Calculated properties

| formula | symmetry | system | theory | remark | result |
|---|---|---|---|---|---|
| Sc (single atom) / free-standing 1L h-BN with tetravacancy (1 B + 3 adjacent atoms missing) | - | - | rev-vdW-DF2 on r²SCAN+rVV10 geometries | the same calculation in r2SCAN+rVV10 missed its lab check | depth of the deepest binding site below the free-atom energy (positive if bound) 2.88 eV; most favourable site energy, adatom on the perfect sheet taken as zero -2.34 eV |
| copper (Cu) | Fm3̄m | interstitial O paired with Mg substituting for Cu, supercell with 108 lattice sites | RPBE on rescaled r²SCAN geometries | not checked against measurements | binding energy of the lowest-energy configuration found (positive = attractive) 0.731 eV |
| one Ag atom on free-standing monolayer h-BN with a 21.8° tilt boundary of pentagons and heptagons, with N-N bonds | - | - | RPBE on r²SCAN+rVV10 geometries | the same calculation in r2SCAN+rVV10 missed its lab check | depth of the deepest binding site below the free-atom energy (positive if bound) -0.21 eV; ETS (through-sheet penetration, free atom = 0) 5.07 eV; most favourable site energy, adatom on the perfect sheet taken as zero -0.02 eV; saddle-point energy for permeation through the sheet, relative to an adatom on the pristine sheet 4.84 eV |
| single Re atom on freestanding 1H-phase TaS₂ monolayer with two S vacancies on opposite faces at nearest sites | - | - | RPBE on rev-vdW-DF2 geometries | the same calculation in r2SCAN+rVV10 missed its lab check; a second code binds it more weakly | depth of the deepest binding site below the free-atom energy (positive if bound) 5.70 eV; ETS (through-sheet penetration, free atom = 0) -3.11 eV |